Computed values

| crystal | case | theory | remark | result |
|---|---|---|---|---|
| chd adsorbed on Ir(111) precovered with 2.5 Me-amd per nm² | 1.61 nm² cell, Me-amd: N,N'-dimethylacetamidinate, chd: 1,3-cyclohexadiene | optB88-vdW//rev-vdW-DF2 | the same calculation in rev-vdW-DF2 missed its lab check on clean surfaces; the clean surface's cell may differ in width | ΔΔE_ads vs. clean surface (positive = weaker binding) 0.81 eV |
| amorphous Ga-Zn oxide (Ga:Zn = 1:2) | O atom (bonded to 1 Ga and 2 Zn at 1.81 to 1.90 Å) (the lower in coupling of 2 such), defect-free, quenched sample 7 | HSE06 on r2SCAN geometries | such values missed their lab check; a learned potential made the glass | ¹⁷O C_Q 5.07 MHz |